[r2SCAN] In3AlSbP2As in Ima2, -1% biaxial strain in the (001) plane: strain-induced change in total energy = 1.548 meV/atom, average in-plane stress (tensile positive) = -0.911 GPa
[LDA] C3H12AlN in R3m, +3.6% biaxial strain in the (11-20) plane: strain-induced change in total energy = 0.137 meV/atom, average in-plane stress (tensile positive) = 0.174 GPa
[PBEsol] inverse perovskite Ba3GeO in #62, +3.6% shear, axes [001] and [100]: strain-induced change in total energy = 2.655 meV/atom, shear stress τ = 0.790 GPa
[PBEsol] MgZnO2 in #8, (001) biaxial strain, ε∥ = +1.6%, ε⊥ = 0: strain-induced change in total energy = 5.010 meV/atom, average in-plane stress (tensile positive) = 4.415 GPa
[r2SCAN] K4Au2PBi in #38, under uniaxial strain of +2% in the [100] direction: strain-induced change in total energy = 0.452 meV/atom, σ (uniaxial, tension positive) = 0.237 GPa
[MACE-MPA-0 (machine-learned potential)] Fe14CoNi in #139, (001) biaxial strain, ε∥ = +2%, ε⊥ = 0: strain-induced change in total energy = 12.53 meV/atom, average in-plane stress (tensile positive) = 8.137 GPa
[MACE-MPA-0 (machine-learned potential)] Y2Ru2O7 in #227, -2% (001) biaxial strain: strain-induced change in total energy = 9.189 meV/atom, average in-plane stress (tensile positive) = -6.075 GPa
[SevenNet-l3i5 (machine-learned potential)] La2YCu3O6 in #12, +1.5% (001) biaxial strain: strain-induced change in total energy = 2.381 meV/atom, average in-plane stress (tensile positive) = 1.478 GPa
[GFN1-xTB (tight binding)] In4NAs3 in #156, under uniaxial strain of +1% in the [0001] direction: strain-induced change in total energy = 0.690 meV/atom, σ (uniaxial, tension positive) = 0.692 GPa
[AM05] NaCuSe in #67, +1% (001) biaxial strain: strain-induced change in total energy = 0.170 meV/atom, average in-plane stress (tensile positive) = 0.217 GPa
[PBEsol] theta-Al2O3 in C2/m, +3.6% uniaxial strain along [100], other dimensions held (remark: doubtful: two programs disagree under PBEsol): strain-induced change in total energy = 9.478 meV/atom
[PBEsol] NbMo2CrN2 in #99, +3% (001) biaxial strain: strain-induced change in total energy = 30.52 meV/atom, average in-plane stress (tensile positive) = 13.18 GPa
[MACE-MPA-0 (machine-learned potential)] Mo5Cr in #12, under uniaxial strain of +0.5% in the [010] direction: strain-induced change in total energy = 0.457 meV/atom, σ (uniaxial, tension positive) = 1.937 GPa
[PBEsol] α-cristobalite GeO2 in #92, under uniaxial strain of +1% in the [100] direction: strain-induced change in total energy = 0.133 meV/atom, σ (uniaxial, tension positive) = 0.399 GPa
[vdW-DF-cx] TiIr in P4/mmm, -2.4% uniaxial strain along [001] (remark: doubtful): strain-induced change in total energy = 6.180 meV/atom
[PET-MAD-S 1.6 (machine-learned potential)] Pt3AgCu4 in #25, -3% uniaxial deformation along [010], cell otherwise fixed: strain-induced change in total energy = 7.810 meV/atom, σ (uniaxial, tension positive) = -6.182 GPa